Calculated properties

compound	space group	system	functional	lattice thermal conductivity κL [W m⁻¹ K⁻¹]	lattice contribution to thermal conductivity in the isotopically pure limit [W m⁻¹ K⁻¹]	lattice thermal conductivity at a grain size of 100 nm [W m⁻¹ K⁻¹]	lattice thermal diffusivity [mm²/s]	heat capacity at constant volume (Cv) [MJ/(m³ K)]	heat-capacity-weighted anharmonic linewidth-to-frequency ratio in percent
monoclinic BaAuO2	C2/m	calculated at 600 K	r2SCAN	1.8	1.8	1.5	0.81	2.20	7.2